Calculated properties

Y2Pt4Ge3Si [P-4m2]
functional: r2SCAN+D3(BJ)-ATM
average DOS within approximately ±0.4 eV of the Fermi level: 0.443 states/eV per atom

ordered YAs₀.₇₅Sb₀.₂₅ [Cmmm], neutral arsenic-site vacancy (site 1 of 2), 32-atom cell, from the pure elements
functional: rMS-RPBEl
remark: doubtful: it includes the strain energy of another functional's geometry
E_form: 3.40 eV

Hf₂TiRh₂NiAl₃ [Amm2], germanium atom occupying an aluminum lattice site (10-fold site), 1 in 9
functional: vdW-DF
average DOS within approximately ±0.4 eV of the Fermi level: 0.492 states/eV per atom

hafnium zirconium selenide (HfZrSe₃) [R-3]
functional: r2SCAN meta-GGA
density: 7.175 g/cm3
mean nearest-neighbour distance: 2.708 Å
cell length a: 6.514 Å
mean separation ⟨d⟩ between hafnium and its 6 closest neighbors: 2.709 Å
mean separation ⟨d⟩ between zirconium and its 6 closest neighbors: 2.710 Å

Nb-W compound Nb₅W₄ [I4/mmm]
functional: SevenNet-l3i5 (machine-learned potential)
formation energy per atom: -0.08 eV per atom

Hf-Fe-In compound Hf₃Fe₂In [P4/mmm], neutral antisite hafnium on the iron sublattice, 24-atom cell
functional: MS-B86bl
average DOS within approximately ±0.4 eV of the Fermi level: 0.674 states/eV per atom

Ca-La-Ir compound CaLa₂Ir [R-3m]
functional: DFT (PBEsol)
mean atomic volume: 35.8 Å3/atom

Sn4Se5 [I4/m]
functional: MACE-MPA-0 (machine-learned potential)
mean atomic volume: 27.9 Å3/atom

Rh-Al compound Rh₂Al₃ [P-3m1]
functional: rev-vdW-DF2
remark: doubtful: it includes the strain energy of another functional's geometry
formation energy per atom: -0.78 eV per atom

Ag-In-Sn compound Ag₁₂InSn₂ [I4/m]
functional: DFT-LDA
remark: doubtful: it includes the strain energy of another functional's geometry
alloy formation enthalpy from the I4/m parent compounds Ag₄In and Ag₄Sn: -2.583 meV per atom

Ti-Fe-Ir compound Ti₂FeIr [Fm-3m]
functional: DFT-LDA
average DOS within approximately ±0.2 eV of the Fermi level: 0.743 states/eV per atom
mean Fermi speed: 3.411 10⁵ m/s
spin polarization near the Fermi level: 54.60 %
highest spin moment of any atom: 0.927 μB

Ca3Ag3AsSb2 [P-62m]
functional: DFT (PBEsol)
minimum optical phonon frequency ω_min at the Γ point (imaginary modes negative): 61.83 cm-1

niobium palladium silicide (NbPdSi) [Pnma], (110) slab, 9.7 Å film
functional: HSE06 hybrid DFT
average DOS within approximately ±0.2 eV of the Fermi level: 0.457 states/eV per atom

Mo₃VS₅Se₃ [P3m1], neutral antisite vanadium on the molybdenum sublattice (site 2 of 3), 36-atom cell, from the pure elements
functional: rVV10
E_form: -0.01 eV

zirconium platinum nitride (Zr₃PtN) [Cmcm]
functional: DFT (PBEsol)
average DOS within approximately ±0.2 eV of the Fermi level: 0.518 states/eV per atom
arithmetic mean of the Voigt and Reuss shear moduli: 85.25 GPa
VRH Young's modulus: 221.4 GPa
Hill-averaged Poisson ratio: 0.298
polycrystalline longitudinal sound velocity: 5.554 km/s
polycrystalline transverse sound velocity: 2.977 km/s

Au-Li compound Au₄Li₃ [Immm]
functional: r2SCAN+SOC
remark: doubtful: it includes the strain energy of another functional's geometry
formation energy per atom: -0.48 eV per atom

NiAu3 [P4/mmm], Ag substituting for Au (next to 12 Au), 1 in 24
functional: HSE06 hybrid DFT
substitution energy E_sub: -0.17 eV

ZrTaIr6 [P4/mmm], neutral Zr-on-Ta antisite, 32-atom cell, from the pure elements
functional: r2SCAN meta-GGA
E_form: -0.17 eV

cobalt palladium silicide (Co₂PdSi₂) [P4/mbm]
functional: WC
average DOS within approximately ±0.2 eV of the Fermi level: 0.545 states/eV per atom

Au4Cu4Ge [I4/mmm], (001) surface, 7.5 Å film
functional: r2SCAN meta-GGA
remark: doubtful
average DOS within approximately ±0.2 eV of the Fermi level: 0.305 states/eV per atom

Sr4CaZn [P4/mmm], (101) surface, 11.5 Å film
functional: v2-sregTM
work function Φ: 2.67 eV

ordered Mg₂.₅Zn₀.₅Ga₂(110) surface [P4/mmm], 7.0 Å film
functional: r2SCAN+SOC
remark: doubtful
average DOS within approximately ±0.2 eV of the Fermi level: 0.348 states/eV per atom

Zr3Ta3Al2C4 [P3m1], neutral Zr vacancy (site 1 of 3), 36-atom cell
functional: DFT (PBEsol)
average DOS within approximately ±0.4 eV of the Fermi level: 0.320 states/eV per atom

CaPt2AlSi [P4/nmm], (100) surface, 8.3 Å film
functional: HSE12
average DOS within approximately ±0.2 eV of the Fermi level: 0.328 states/eV per atom

gallium aluminum antimonide (Ga₅Al₂Sb₇) [R3m], neutral antisite aluminum on the antimony sublattice (site 6 of 7), 42-atom cell, from the pure elements
functional: DFT (PBEsol)
remark: doubtful: it relaxed to a cell whose proportions differ from the given one's by over 8%
E_form: 1.59 eV

Al₂GaP₂As [Imm2]
functional: DFT (PBEsol)
mean atomic volume: 21.2 Å3/atom

Pd-Cu-In-Sn compound Pd₄Cu₃InSn [Cm]
functional: DFT (PBEsol)
mean atomic volume: 14.7 Å3/atom

Rb2K4SbBi [P-6m2]
functional: PET-OMat-S (machine-learned potential)
formation energy per atom: -0.36 eV per atom

ordered HfS₀.₅Se₁.₅ [P2/m], two-dimensional crystal, 1 layer
functional: HSE06+D3
electron affinity: 4.89 eV

chalcopyrite zinc silicon arsenide, gallium atom occupying a zinc lattice site, 1 in 8
functional: TASK
calculated largest energy gap near the Fermi level: 1.576 eV
calculated HOMO-LUMO gap: 0.000 eV
experiment: undoped ZnSiAs2 (chalcopyrite, I-42d): band gap = 1.7 eV (300 K, direct)

TaMoN [P4/nmm], Co substituting for Ta, 1 in 8
functional: r2SCAN+rVV10
average DOS within approximately ±0.4 eV of the Fermi level: 0.319 states/eV per atom
spin polarization near the Fermi level: -7.20 %
cell spin magnetic moment: 3.098 μB
highest spin moment of any atom: 2.229 μB

SrAgAuSnS₄ [C2]
functional: r2SCAN meta-GGA
density: 5.307 g/cm3
mean nearest-neighbour distance: 2.464 Å
cell length a: 9.724 Å
b-axis lattice constant: 7.758 Å
c-axis length: 6.791 Å
lattice parameter β (conventional cell): 128.6 deg